Computed values

Within r2SCAN meta-GGA, CoZrSi (space group Pnma, orthorhombic) is found to have a 44 component of the elastic stiffness tensor in Voigt notation of 125 GPa, a 55 component of the elastic stiffness tensor in Voigt notation of 107 GPa and a 66 component of the elastic stiffness tensor in Voigt notation of 116 GPa. TbCaKBr6 (space group P-31c, trigonal) was studied in r²SCAN+rVV10, where its Tb–Br nearest-neighbor distance equals 2.81 Å, its Ca–Br nearest-neighbor distance equals 2.88 Å and its K–Br nearest-neighbor distance equals 3.24 Å. CrAlRbF6 (space group Imma, orthorhombic) was studied in r²SCAN+U shifted to the HSE06 gap, where its direct-transition absorption onset at α = 1 × 10⁴ cm⁻¹ equals 5.32 eV, its computed excess of the optical onset over the energy gap equals 1.64 eV, its direct-transition absorption onset at α = 10 × 10⁴ cm⁻¹ equals 9.92 eV, its direct optical absorption coefficient α at λ = 589 nm equals 0.00 per μm and its ideal solar cell efficiency for a 0.5 μm thick absorber with direct absorption only equals 0.1 %. Within r²SCAN+rVV10, AmFr2Br4 (space group I4/mmm, tetragonal) is found to have a conduction-band effective mass of 0.32 mₑ. MnCdK2Br6 (space group P21/c, monoclinic) was studied in r²SCAN+U+rVV10, where its Mn–Br nearest-neighbor distance equals 2.68 Å, its Cd–Br nearest-neighbor distance equals 2.76 Å and its K–Br nearest-neighbor distance equals 3.24 Å. Mg2Ag4In3 (space group R-3m) was studied in r2SCAN meta-GGA, where its avg. Bader vol. (Mg) equals 6.8 Å^3, its avg. Bader vol. (Ag) equals 24.3 Å^3 and its avg. Bader vol. (In) equals 23.8 Å^3. Within r2SCAN meta-GGA, RbSb(CO3)2 (space group C2/c) is found to have an average partial charge on rubidium by Bader partitioning of 0.91 e, an average partial charge on antimony by Bader partitioning of 2.07 e, an average partial charge on carbon by Bader partitioning of 2.31 e and an average partial charge on oxygen by Bader partitioning of -1.27 e. Within r2SCAN meta-GGA, CdTcO4Br (space group C2/m) is found to have a m*_DOS (electrons) of 5.7 mₑ, an effective density of states in the conduction band at 300 K of 3.4e+20 cm⁻³, an energy of the next conduction band above the lowest one of 0.06 eV, a hole effective mass m_h* of 3.6 mₑ, an effective hole mass for density of states calculations of 5.5 mₑ and a VB effective density of states at 300 K of 3.2e+20 cm⁻³. Within r²SCAN+rVV10 shifted to the HSE06 gap, IrRaCl6 (space group C2/c, monoclinic) is found to have a refractive index n (λ → ∞) of 2.22, a high-frequency dielectric constant ε_∞ of 4.92, a 589 nm refractive index of 2.18, a long-wavelength Δn of 0.463, a birefringence Δn at 589 nm of 0.471 and a direct-transition absorption onset at α = 1 × 10⁴ cm⁻¹ of 1.34 eV. Within HSE06 hybrid DFT, Ag2PO4 (space group P21/m) is found to have a max. abs. magnetic moment per Ag atom (within atomic spheres) of 0.30 μ_B and a max. abs. magnetic moment per O atom (within atomic spheres) of 0.16 μ_B. Within r2SCAN meta-GGA, MgPt6Al5 (space group C2/m) is found to have a 44 component of the elastic stiffness tensor in Voigt notation of 76.4 GPa, a 55 component of the elastic stiffness tensor in Voigt notation of 67.5 GPa, a 66 component of the elastic stiffness tensor in Voigt notation of 84.3 GPa, a 15 component of the elastic stiffness tensor in Voigt notation of -20.9 GPa, a 25 component of the elastic stiffness tensor in Voigt notation of 28.0 GPa and a 35 component of the elastic stiffness tensor in Voigt notation of -29.7 GPa. Cd5Li2O5 (space group C2/m, monoclinic) was studied in r2SCAN meta-GGA, where its colour parameter L* equals 53, its a* (CIELAB colour) equals -3, its b* equals -1 and its CIELAB chroma equals 3. Within r2SCAN meta-GGA, Ir2NbZrSr (space group I-4m2, tetragonal) is found to have a density of states at the Fermi level of 0.55 per eV per atom. Within r2SCAN meta-GGA, HoAu2 (space group I4/mmm) is found to have an avg. Bader vol. (Ho) of 14.8 Å^3 and an avg. Bader vol. (Au) of 23.3 Å^3. ThRa6O8 (space group Fm-3m, cubic) was studied in r2SCAN meta-GGA, where its Th–O nearest-neighbor distance equals 2.35 Å and its Ra–O nearest-neighbor distance equals 2.82 Å. ZnAgLa (space group Imm2, orthorhombic) was studied in r2SCAN meta-GGA, where its colour parameter L* equals 84, its a* (CIELAB colour) equals -1, its b* equals 10 and its CIELAB chroma equals 10. CrCu2K3Cl9 (space group C2/m, monoclinic) was studied in r²SCAN+U, where its Cu–Cl nearest-neighbor distance equals 2.26 Å, its Cr–Cl nearest-neighbor distance equals 2.35 Å and its K–Cl nearest-neighbor distance equals 3.20 Å. TaCoB2 (space group Pnma) was studied in r2SCAN meta-GGA, where its 44 component of the elastic stiffness tensor in Voigt notation equals 230 GPa, its 55 component of the elastic stiffness tensor in Voigt notation equals 165 GPa and its 66 component of the elastic stiffness tensor in Voigt notation equals 222 GPa. Fe9Ge (space group C2/m, monoclinic) was studied in r2SCAN meta-GGA, where its electric field gradient V_zz at Ge equals 1.03 ×10²¹ V/m², its Ge quadrupolar asymmetry parameter η_Q equals 0.84, its abs(C_Q) for Ge equals 4.87 MHz and its frequency of the uppermost Ge NQR line equals 0.762 MHz. PtCoSr2N (space group P4/mmm, tetragonal) was studied in r2SCAN meta-GGA, where its spectral reflectance R(λ) at 450 nm equals 44 %, its spectral reflectance R(λ) at 550 nm equals 47 %, its spectral reflectance R(λ) at 633 nm equals 48 % and its spectral reflectance R(λ) at 650 nm equals 48 %. Mg3SrBa2 (space group P4/mmm, tetragonal) was studied in r2SCAN meta-GGA, where its enthalpy of formation equals -0.05 eV/atom. ordered CsK0.5Li0.5Te (space group Ibam, orthorhombic) was studied in r²SCAN+rVV10, where its computed bandgap energy equals 2.63 eV. GaAg6Ca12 (space group Im-3, cubic) was studied in r2SCAN meta-GGA, where its avg. Bader vol. (Ca) equals 19.1 Å^3, its avg. Bader vol. (Ag) equals 44.3 Å^3 and its avg. Bader vol. (Ga) equals 67.8 Å^3. Within r²SCAN+rVV10, Y6GeBi2Te3 (space group C2/m, monoclinic) is found to have a C_abs/V of a small sphere in water (400–700 nm) of 12 μm²/μm³ and a C_abs/V of a small sphere in water (700–1350 nm) of 8.8 μm²/μm³. Within r2SCAN meta-GGA, Rh3MnV2 (space group Cmmm, orthorhombic) (remark: metallic, and in good metals electrons carry most of the heat) is found to have a bulk modulus divided by modulus of rigidity of 2.04, a longitudinal wave velocity of 5.96 km/s, a shear wave velocity of 3.24 km/s, an average elastic wave velocity v_m of 3.62 km/s, a characteristic Debye temperature Θ of 451 K and a κ_ph,min of 1.2 W m⁻¹ K⁻¹. CrPdSbO6 (space group P42nm, tetragonal) was studied in r²SCAN+U, where its mean combined spin moment of each Cr atom and the polarization it induces equals 3 μ_B. Ga4Au7Y3 (space group C2/m, monoclinic) was studied in r2SCAN meta-GGA, where its average partial charge on yttrium by Bader partitioning equals 1.81 e, its average partial charge on gold by Bader partitioning equals -0.93 e and its average partial charge on gallium by Bader partitioning equals 0.27 e. SnBa4Te5 (space group I4, tetragonal) was studied in r²SCAN+rVV10 shifted to the HSE06 gap, where its computed excess of the optical onset over the energy gap equals 0.30 eV, its direct-transition absorption onset at α = 10 × 10⁴ cm⁻¹ equals 2.65 eV, its direct optical absorption coefficient α at λ = 589 nm equals 0.00 per μm and its ideal solar cell efficiency for a 0.5 μm thick absorber with direct absorption only equals 9.8 %. CuRu3Sc2 (space group R-3m, rhombohedral) was studied in r2SCAN meta-GGA, where its unscreened free-electron (Drude) plasma energy equals 4.10 eV, its smallest eigenvalue of the unscreened plasma frequency tensor equals 3.40 eV, its lowest-energy plasmon equals 9.91 eV, its −ε_1/ε_2 at 633 nm equals 0.37, its opaque-surface solar absorptance α_sol equals 34 % and its luminous transmittance of a 10 nm thick film equals 16 %. ordered Cs0.5K1.5AgP (space group Pm, monoclinic) was studied in r²SCAN+rVV10, where its energy separation ΔE to the next valence band equals 0.14 eV. Within r2SCAN meta-GGA, AuLiSe (space group Fddd, orthorhombic) is found to have an average partial charge on lithium by Bader partitioning of 0.90 e, an average partial charge on gold by Bader partitioning of -0.08 e and an average partial charge on selenium by Bader partitioning of -0.82 e. Within r2SCAN meta-GGA, Ga2Ti4Zr (space group Cmmm, orthorhombic) is found to have an enthalpy of formation of -0.34 eV/atom.